First-principles data

## hydroxylated monoclinic HfO2(-111), OH_t = 2.3 nm⁻² and OH_br = 2.3 nm⁻² (t = terminal, br = bridging), etch step *Hf + *OH + HF(g) + H2O(g) → *Hf-F + H2O(g) + H2O(g) (HF turning OH into H2O, with H2O as the proton's relay), 1.31 nm² surface cell
rev-vdW-DF2//r2SCAN+rVV10 results
remark: not checked against measurements; a better way to the gas may need less; no saddle was found; the barrier from the intact adsorbed state is unknown
Ea,overall (largest rise from any state to a later one, incl. desorption): 2.21 eV